Formula	Symmetry	Case	measured	Theory	Remark	Result
ZnF2	P6222	-	ZnF2 (P42/mnm): formation enthalpy -764.4 kJ/mol (298 K, fluorine bomb calorimetry)	DFT (PBEsol)	-	E_form -2.15 eV/atom
B1 P1 S4(100) surface	No. 82	t_film = 10.6 Å	-	DFT-LDA	doubtful: it includes the strain energy of another functional's geometry	surface energy 0.80 J m⁻²
Hf3 S4 Se2	No. 8	2D sheet, 2 layers thick	-	PBE+D3(BJ)	-	avg. NN distance r_NN 2.566 Å; thickness d from the bottommost to the topmost atom 9.009 Å; average interlayer distance d 5.921 Å
Hf2 N3 Ti1	No. 12	-	-	DFT (PBEsol)	-	lattice parameter a 13.62 Å; lattice constant b 3.124 Å; c lattice constant 6.233 Å; calculated density 11.51 g cm⁻³; avg. NN distance r_NN 2.168 Å; conventional unit cell angle β 103.4 deg
Al2 As1 Ga2 P2 Sb1	No. 8	-	-	DFT (PBEsol)	-	volume per atom 22.9 Å3/atom
Ga1 In5 S1 Se5	No. 8	2D sheet, 1L	-	DFT-LDA	doubtful	VBM depth below vacuum 6.01 eV
Mo1 S1 Se1	No. 187	neutral sulfur self-interstitial (S_i), 24-atom host supercell, chemical potentials taken from the elemental phases	-	DFT (PBE)	doubtful: it includes the strain energy of another functional's geometry	formation enthalpy 2.53 eV
Al2 Ga1 N1 P2(11-20) surface	No. 156	t_film = 5.5 Å	-	DFT (PBE)	-	calculated band-gap energy 0.61 eV
β1-Cu3Al(110) surface	-	t_film = 6.2 Å	-	DFT (PBE)	-	avg. NN distance r_NN 2.509 Å; film thickness (nucleus to nucleus) 4.383 Å; closest atom–atom distance 2.484 Å
Mo1 P1(11-20) surface	No. 187	t_film = 6.4 Å	-	DFT (PBEsol)	-	near-Fermi-level density of states (DOS, window half-width ≈ 0.2 eV) 0.751 states/eV per atom
C3 Nb1 Ta2	No. 139	-	-	DFT (PBE)	-	lowest optical phonon frequency at Γ (imaginary shown as negative) 132.4 1/cm
S3 Ta1 Te1 Zr1	No. 6	-	-	PBE+D3(BJ)	-	average distance between S and its 3 nearest neighbours 2.514 Å; average distance between Te and its 3 nearest neighbours 2.832 Å
TaMo2ReS8	Pmm2	neutral Ta-on-Mo antisite (site 2 of 2), 24-atom cell, from the pure elements	-	PBE+D3(BJ)	-	formation enthalpy -0.48 eV
Bi2Sb6SeSTe10	Pm	-	-	PET-OMAD-S (machine-learned potential)	doubtful: it includes the strain energy of another functional's geometry	E_form -0.18 eV/atom
Co1 F4 Li1	No. 14	neutral lithium-site vacancy (VLi), 36-atom host supercell, chemical potentials taken from the elemental phases	-	r²SCAN+rVV10	not the ground state; doubtful: it includes the strain energy of another functional's geometry	formation enthalpy 7.21 eV
Ge2 Ni1 Pd1	No. 25	-	-	PET-OMat-S (machine-learned potential)	-	E_form -0.26 eV/atom